| formula | space group | system | theory | ionization energy [eV] | experiment |
|---|---|---|---|---|---|
| Cu2O | Cmcm | (100) surface, 11.0 Å film | HSE06 | 6.03 | Cu2O (Pn-3m): ionisation energy = 5.4 eV |